Simulation summary

compound, space group, system, functional, electron affinity [eV]
alpha-ZnP2, P43212, "(103) surface, outermost layer P, subsurface Zn, from the bulk band edges", r²SCAN, 3.95
AgGaO2, Pna21, "(110) surface, outermost layer O, subsurface Ga and O, from the bulk band edges", HSE06, 5.82